With DFT-PBEsol, we obtain for Hf1 Mn2 Ti8 Zr1 [P-1] a ΔEf of -0.09 eV per atom.
With MS1, we obtain for Mg1 Pt1 Si1 [F-43m] a calculated energy gap of 0.00 eV. Experiment gives Mg1 Pt1 Si1 (phase not stated) a band gap of 0 eV (a metal, no gap).
With DFT-PBEsol, we obtain for In6 Ir1 [P4/mmm] ((110) biaxial strain, ε = -3%) a lowest optical phonon frequency at Γ (imaginary shown as negative) of 37.27 cm^-1.
With vdW-DF2, we obtain for Au1 Ba2 [P-3m1] a Debye temperature ΘD from the average sound velocity of 96.07 K.
With r2SCAN+D3(BJ), we obtain for S5 Se1 Zr3 [Cm] a V/N of 23.2 Å³/atom.
Calculations on Ge1 Hf1 O8 Sn2 [Cmm2] with r2SCAN+D3(BJ) yield an ε(0) of 14.5.
Calculations on Au3CoNi2O6 [C2/m] with DFT-HSE06 (remark: not the ground state; doubtful) yield a ΔEf of -0.77 eV per atom.
Calculations on C5 Mo1 Si3 Ti1 [P3m1] with WC yield a DOS near EF (about ±0.2 eV) of 0.325 states/eV per atom.
With DFT-r2SCAN, we obtain for Mo1 Te6 Ti1 Zr1 [R3] a net magnetic moment μ of 0.23 μ_B/atom.
Calculations on Mg1 O8 Y4 Zn1 [F-43m] with DFT-r2SCAN yield a V/N of 14.3 Å³/atom.
Calculations on Be4 O3 S1 [P-43m] with DFT-HSE06 yield a transverse acoustic velocity vT in polycrystalline form of 6.572 km/s and a Debye temperature ΘD from the average sound velocity of 1059 K.
With DFT-HSE06, we obtain for O2 Sn1 [P3₂21] a calculated energy gap of 3.47 eV. Experiment gives O2 Sn1 (rutile, P42/mnm) a band gap of 3.6 eV (single crystal).
With PET-OMat-S (machine-learned potential), we obtain for Cl6 Ge1 K1 Li1 [F-43m] a lowest optical phonon frequency at Γ (imaginary shown as negative) of -184.4 cm^-1.
Calculations on Ca2 O5 Sc2 [C2/m] with MACE-MPA-0 (machine-learned potential) yield a ΔEf of -3.38 eV per atom.
Calculations on Ba3 Nb2 O9 Sr1 [P-3m1] ((0001) biaxial strain, ε = +1.2%) with DFT-HSE06 yield a calculated energy gap of 4.33 eV.
With DFT-r2SCAN, we obtain for Pb3 S1 Se1 Te2 Zn1 [Pm] (uniaxial strain ε = -1.2% along [001]) a V/N of 31.2 Å³/atom.
Calculations on Ba1 Zn3 [P4/mmm] with MS-PBEl yield a DOS near EF (about ±0.2 eV) of 0.597 states/eV per atom.
With RPA@r2SCAN, we obtain for Ir1 Li1 S2 [R-3m] a ΔEf of -0.86 eV per atom.
With r2SCAN+D3(BJ), we obtain for Al1 Bi1 Se3 [R3m] a harmonic average of the effective mass of holes over crystal directions of 0.492 m0.
With DFT-HSE06, we obtain for Cu1 Lu1 O1 Te1 [P4/nmm] a calculated minimum direct energy gap of 2.480 eV, a harmonic average of the effective mass of holes over crystal directions of 0.410 m0, a VRH shear modulus G of 36.68 GPa, a Young's modulus (Voigt–Reuss–Hill average) of 95.76 GPa, a C11 of 170.4 GPa and a C12 of 45.36 GPa.
Calculations on Bi1 La1 O6 Ra2 [R-3] with DFT-r2SCAN yield an ε(0) of 26.4.
Calculations on Zr2PdH2 [I4/mmm] with DFT-r2SCAN yield a ΔEf of -0.60 eV per atom.
With DFT-PBEsol, we obtain for Ag2 Be1 Se2 Sn1 Te2 [C2] a frequency of the highest optical mode at Γ in the computed cell of 470.4 cm^-1 and a BeAg₂SnSe₄–BeAg₂SnTe₄ mixing energy (I-4 endmembers as reference) of 12.80 meV/atom.
Calculations on RbHS [P21/m] (-1.5% biaxial strain in the (010) plane) with DFT-r2SCAN yield a V/N of 26.1 Å³/atom.
Calculations on Al1 As1 Te2 [R3m] with DFT-HSE06 yield a calculated energy gap of 0.00 eV.
With DFT-r2SCAN, we obtain for Ag1 Mg1 O6 S2 [C2/m] a crystallographic density Dx of 3.648 g/cm3, an average nearest-neighbour interatomic distance of 1.641 Å, an a-axis length of 7.646 Å, a b-axis length of 5.293 Å, a lattice constant c of 6.864 Å and a conventional unit cell angle β of 106.7 °.
With PBEsol+DMFT, we obtain for A15 V₃Ga ((001) biaxial strain, ε = -3%) a long-time d-shell moment in the paramagnet (maximum over sites) of 0.397 Bohr magnetons, a largest instantaneous d-shell moment m_inst of 1.916 Bohr magnetons and a ratio of the quasiparticle effective mass to the band mass of 1.348.
With PBEsol+DMFT, we obtain for Ni1 O3 Sn1 [R3c] (remark: not the ground state) a long-time d-shell moment in the paramagnet (maximum over sites) of 1.883 Bohr magnetons and a largest instantaneous d-shell moment m_inst of 1.915 Bohr magnetons.
With DFT (LDA), we obtain for Ca4 Sc1 Te6 Y1 [C2/m] (remark: doubtful: it includes the strain energy of another functional's geometry) a ΔEf of -1.53 eV per atom.
Calculations on Ag2CdGeSe2Te2 [C2] with DFT (LDA) yield a ΔEf of -0.15 eV per atom.
With HISS, we obtain for Cr1 Mo1 V2 [Fm-3m] (uniaxial strain ε = +0.75% along [110]) a V/N of 12.8 Å³/atom.
Calculations on Hf1 Mg1 [P4/nmm] (at the lattice parameters of HfCd) with DFT-PBEsol (remark: doubtful) yield a mean Fermi velocity ⟨vF⟩ of 4.030 10⁵ m/s.